Computed values

At the PBEsol level, Mg2CdZnTe4 (magnesium cadmium zinc telluride) in P3m1 (10% unlike-species pairs, P3m1 ordering) shows a density of 4.748 g/cm3, an average nearest-neighbor distance of 2.736 angstrom, an a-axis length of 4.486 angstrom and a lattice constant c of 29.57 angstrom. Measurements on unstrained AlP (F-43m) find a density of 2.42 g/cm³. According to PBEsol, B3 AlP (uniaxial strain ε = -1.5% along [110]) has a density of 2.371 g/cm3, an average nearest-neighbor distance of 2.358 angstrom, a d_min(Al–first shell) of 2.358 angstrom, a distance from Al to its farthest first-shell neighbor of 2.367 angstrom and a strain averaged over the two transverse directions of 0.390 %.